At the r2SCAN+D3(BJ)-ATM+SOC level, La₃Au₃Bi₂SbH₃ [R3, no. 146] shows an E_form of -0.77 eV atom⁻¹.
According to hybrid DFT (HSE06), Zr₆C₂B [P3̄1m, no. 162] has an E_form of -0.61 eV atom⁻¹.